Formula	Case	Method	Remark	Result
clean NiSi(010) surface (indexed in Pnma with b as the shortest axis)	O atom (bonded to C, and to Si of the surface) of intact adsorbed HCHO, adsorbate coverage of 0.89 per nm²	r²SCAN ΔSCF on r²SCAN+rVV10 geometries	its lab check passed, but had no case like this; the thin slab distorts; the surface is metastable, as it has a lower form	O 1s core-level binding energy relative to EF (calibrated against one experimental peak) 531.05 eV
amorphous InGaZnO₄ with 6.9 OH groups/nm²	surface O atom (bonded to Ga, and to Si of the adsorbate; 0.9 Å below the adsorbate-free surface's top heavy atom) beside the adsorbed product of the step O-Si(OEt)3* + H2O → O-Si(OH)(OEt)2* + EtOH (earlier: Si(OEt)4 binds at O-H and loses OEt as EtOH), adsorbate coverage of 0.86 per nm²	HSE06 ΔSCF on r²SCAN+rVV10 geometries	its lab check passed, but had no case like this; one small patch, and a learned potential made the glass; the surface is metastable, as it has a lower form; the product may have lower forms	O 1s BE (vs. E_vac of the adsorbate-free surface, one-point calibration to experiment) 535.36 eV; O 1s binding energy shift relative to the substrate peak 0.82 eV
amorphous Al2O3 between TaN(001) electrodes with 4.8 more O per nm²	O atom (bonded to 3 Al at 1.75 to 1.84 Å; 2.8 Å from the defect's centre; 3.6 Å into the amorphous Al2O3 from the electrode's outer plane) at interstitial O (2.0 Å into the amorphous Al2O3 from the electrode's outer plane) in a stack	LAK ΔSCF on r²SCAN geometries	atoms' shifts narrowly missed their lab check; one small model of the interface; the stack has a lower, rebuilt form; includes a wider rearrangement of the stack; atoms move off their sites; the oxide's binding energies are probably too high	O 1s BE (vs. EF, calibrated to one measured line) 531.19 eV
(101) surface of α-cristobalite SiO₂ with a single-silanol density of 4.9 nm⁻²	O atom (in C8H19HfN2O2; bonded to C and Hf; one of 2 alike) of the adsorbed product of the step O-Hf(NEtMe)3* + AcOH → O-Hf(NEtMe)2(OAc)* + HNEtMe (earlier: Hf(NEtMe)4 binds at O-H and loses NEtMe as HNEtMe), adsorbate coverage of 0.61 per nm²	r²SCAN ΔSCF on r²SCAN+rVV10 geometries	its lab check passed, but had no case like this; the product may have lower forms	O 1s BE (vs. E_vac of the adsorbate-free surface, one-point calibration to experiment) 537.65 eV; O 1s binding energy shift relative to the substrate peak -0.32 eV; O 1s core-level shift excluding final-state screening, relative to the same line of the substrate -0.09 eV; final-state contribution to the O 1s core-level shift relative to the substrate peak -0.23 eV
fluorinated monoclinic HfO₂(1̄11) surface (18.3 F/nm²)	O atom (bonded to C, and to Hf of the surface) of intact adsorbed EtCOOH, adsorbate coverage of 0.76 per nm²	HSE06 ΔSCF on r²SCAN+rVV10 geometries	its lab check passed, but had no case like this; the surface is metastable, as it has a lower form; a bond of the surface opens	O 1s BE (vs. E_vac of the adsorbate-free surface, one-point calibration to experiment) 539.25 eV; O 1s binding energy shift relative to the substrate peak 1.30 eV
hydroxylated monoclinic ZrO₂(1̄11) surface (4.5 bridging OH/nm²)	O atom (bonded to C and Si, and to Zr of the surface; one of 3 alike) of intact adsorbed Si(OEt)4, adsorbate coverage of 0.75 per nm²	HSE06 ΔSCF on r²SCAN+rVV10 geometries	its lab check passed, but had no case like this; a bond of the surface opens	O 1s BE (vs. E_vac of the adsorbate-free surface, one-point calibration to experiment) 537.15 eV; O 1s binding energy shift relative to the substrate peak 2.51 eV
β-Si₃N₄(0001) slab terminated by 6.0 NH₂ and 6.0 NH per square nanometer of surface	O atom (in C3NiO3; bonded to C; one of 3 alike) of the adsorbed product of the step Ni(CO)4 → Ni(CO)3* + CO, adsorbate coverage of 0.67 per nm²	PBEsol ΔSCF on r²SCAN+rVV10 geometries	its lab check passed, but had no case like this; the product may have lower forms; less sure, as electrons probably drifted into a level that the hole pulls down	O 1s BE (vs. E_vac of the adsorbate-free surface, one-point calibration to experiment) 537.54 eV
fully OH-functionalized Si(111), one OH per top-layer atom	O atom (in Cl2MoO2; bonded to Mo; accepting an H bond from O) of reacted MoO2Cl2 (split into Cl2MoO (on O) and O (on Si)), adsorbate coverage of 0.87 per nm²	r²SCAN ΔSCF on r²SCAN+rVV10 geometries	its lab check passed, but had no case like this; an idealized termination; other products may be lower; less sure, as electrons probably drifted into a level that the hole pulls down	O 1s BE (vs. E_vac of the adsorbate-free surface, one-point calibration to experiment) 535.23 eV
Ru(0001) slab with an ordered (2×2) overlayer of O adatoms in threefold hcp positions (¼ monolayer)	surface O atom (bonded to 2 Ru, and to Si of the adsorbate; 0.5 Å above the adsorbate-free surface's top heavy atom) beside intact adsorbed SiF2, adsorbate coverage of 0.99 per nm²	r²SCAN ΔSCF on r²SCAN+rVV10 geometries	its lab check passed, but had no case like this; a bond of the surface opens	O 1s core-level binding energy relative to EF (calibrated against one experimental peak) 530.03 eV
pristine Co(0001)	O atom (bonded to C, and to 2 Co of the surface) of intact adsorbed tBuCOOH, adsorbate coverage of 1.19 per nm²	r²SCAN ΔSCF on r²SCAN+rVV10 geometries	its lab check passed, but had no case like this	O 1s core-level binding energy relative to EF (calibrated against one experimental peak) 532.62 eV
bare amorphous Al2O3	O atom (bonded to H and C; donating an H bond to O) of intact adsorbed acetic acid, coverage 0.90 per nm²	HSE06 ΔSCF on r²SCAN+rVV10 geometries	one small patch, and a learned potential made the glass; at best metastable, as a reacted form is lower	O 1s BE (vs. E_vac of the adsorbate-free surface, one-point calibration to experiment) 540.05 eV; O 1s binding energy shift relative to the substrate peak 3.22 eV
hydroxylated wurtzite ZnO(101̄0), with 3.0 terminal OH, 3.0 bridging OH and 3.0 H₂O per nm² of surface	surface O atom (bonded to H, and to Si of the adsorbate; accepting an H bond from O, donating an H bond to Cl; 0.9 Å above the adsorbate-free surface's top heavy atom) beside reacted SiMe3Cl (split into C3H10OSi (with OH from the slab, with no bond to the surface) and Cl (on Zn)), adsorbate coverage of 0.75 per nm²	PBEsol ΔSCF on r²SCAN+rVV10 geometries	its lab check passed, but had no case like this; other products may be lower	O 1s BE (vs. E_vac of the adsorbate-free surface, one-point calibration to experiment) 536.78 eV; O 1s binding energy shift relative to the substrate peak 1.73 eV
bare Cu(111)	O atom (bonded to H and P; one of 2 alike) of intact adsorbed BuPO3H2, coverage 0.67 per nm²	RPBE ΔSCF on r²SCAN+rVV10 geometries	its lab check passed, but had no case like this	O 1s core-level binding energy relative to EF (calibrated against one experimental peak) 532.96 eV
hydroxylated bixbyite In2O3(111), with 3.4 bridging OH per nm²	surface O atom (bonded to 3 In, and to Ga of the adsorbate; 0.4 Å below the adsorbate-free surface's top heavy atom) beside the adsorbed product of the step O-GaEt2* + H2O → O-GaEt(OH)* + C2H6 (earlier: GaEt3 binds at O-H and loses Et as C2H6), coverage 0.56 per nm²	HSE06 ΔSCF on r²SCAN+rVV10 geometries	its lab check passed, but had no case like this; the product may have lower forms	O 1s BE (vs. E_vac of the adsorbate-free surface, one-point calibration to experiment) 534.31 eV; O 1s binding energy shift relative to the substrate peak 0.49 eV
GaAs(110) (clean surface)	O atom (bonded to C; one of 2 alike) of intact adsorbed CoCp(CO)2, adsorbate coverage of 0.74 per nm²	PBEsol ΔSCF on r²SCAN+rVV10 geometries	its lab check passed, but had no case like this; less sure, as electrons probably drifted into a level that the hole pulls down	O 1s BE (vs. E_vac of the adsorbate-free surface, one-point calibration to experiment) 538.62 eV
amorphous Ta₂O₅ with 4.7 OH groups/nm²	O atom (bonded to Mo) of intact adsorbed MoO2Cl2, adsorbate coverage of 0.79 per nm²	HSE06 ΔSCF on r²SCAN+rVV10 geometries	its lab check passed, but had no case like this; one small patch, and a learned potential made the glass; the surface is metastable, as it has a lower form	O 1s BE (vs. E_vac of the adsorbate-free surface, one-point calibration to experiment) 536.30 eV; O 1s binding energy shift relative to the substrate peak 0.99 eV